Computed values

Q: What does PBE give for Si₄GeC₃ (P4̄3m)?
A: The length of lattice vector a is 4.686 angstrom.

Task: estimate the PBE+D3(BJ) result for a neutral hafnium-on-platinum antisite in PtSnHfSe₆ (P3m1) (relative to the pure elements, supercell of 36 atoms).
Answer: E_form -1.9 eV

Q: What does r²SCAN give for CdMg₂O₃ (101̄0) (P3̄m1) (film thickness 10.8 Å)?
A: The E_vac − EF is 3.6 eV.

Q: What does PW91 give for Al₂CdTe₄ (I4₁/amd)?
A: The computed maximum gap around the Fermi energy is 0.682 eV and the computed occupied-unoccupied gap is 0.682 eV.

Task: estimate the LDA result for RhGe (001) (Pnma) (film thickness 6.5 Å) (remark: doubtful).
Answer: DOS near EF (about ±0.2 eV) 0.339 states/eV per atom

Q: What does PBE give for zinc-blende SiGe (F-43m)?
A: The computed band gap is 0.6 eV.
In experiments on Si0.5Ge0.5 (alloy, amorphous), the optical gap is 1.43 eV (film, hydrogenated a-Si,Ge:H, about 50 at.% Ge, magnetron sputtered, Tauc plot).

Q: What does PBEsol give for a neutral gold-on-copper antisite (next to 12 Cu) in Cu₃Au (P6̄m2) (36 atoms per supercell)?
A: The DOS near EF (about ±0.4 eV) is 0.315 states/eV per atom.

Q: What does PBE give for a substitutional zinc impurity at the gallium site (site 3 of 3) in ordered In₀.₅Ga₀.₅N (P3m1) (substituted fraction x = 1/9)?
A: The length of lattice vector a is 3.399 angstrom, the c-axis length is 16.72 angstrom, the average nearest-neighbor distance at the 4-coordinate dopant site is 2.101 angstrom and the per-atom volume change ΔV/V0 is 0.324 %.

Task: estimate the PBE result for ZnCaBaN₂ (Cmcm).
Answer: directionally averaged hole effective mass (harmonic mean) 0.872 mₑ and maximum zone-centre vibrational frequency of the computational cell 659.2 cm^-1

Task: estimate the PBE result for a neutral Cu-on-Sc antisite in 2H-ScCuO2 (P63/mmc) (32-atom cell).
Answer: total spin magnetic moment of the cell 1.999 μB and maximum spin magnetic moment on a single atom 0.709 μB

Task: estimate the r²SCAN result for Cu2In2STe2Se (P1) (remark: doubtful: it includes the strain energy of another functional's geometry).
Answer: energy of mixing ΔE_mix (reference states: Cu₂In₂SSe₃ and Cu₂In₂STe₃, both in space group C2) 3.096 meV atom⁻¹

Task: estimate the LAK result for a substitutional aluminum impurity at the tin site (9-fold site) in monoclinic ferroelectric SnPS₃ (25% Al substitution).
Answer: total spin magnetic moment of the cell 1 μB and maximum spin magnetic moment on a single atom 0.292 μB